{"compound": "zincite (zinc oxide)", "system": "N_{i}, charge +1, 2 unpaired electrons", "method": "r2SCAN", "remark": "rough, as an atom is too loosely held to be harmonic", "on-site IFC of N (softest axis) [eV/Å²]": 1.9, "intermediate principal on-site spring constant k_mid of nitrogen [eV/Å²]": 9.8, "largest eigenvalue of the on-site force-constant matrix of N [eV/Å²]": 57.4}
{"compound": "4H-silicon carbide", "system": "N_{i}, 4H polytype, charge -1", "method": "HSE06", "remark": "from a small supercell, whose images affect the defect strongly", "on-site IFC of N (softest axis) [eV/Å²]": 6.1, "intermediate principal on-site spring constant k_mid of nitrogen [eV/Å²]": 24.1, "largest eigenvalue of the on-site force-constant matrix of N [eV/Å²]": 63.2}
{"compound": "bixbyite In2O3", "space_group": "Ia-3", "system": "N on O's site, charge -1", "method": "HSE06", "on-site IFC of N (softest axis) [eV/Å²]": 13.8, "intermediate principal on-site spring constant k_mid of nitrogen [eV/Å²]": 14.7, "largest eigenvalue of the on-site force-constant matrix of N [eV/Å²]": 23.2}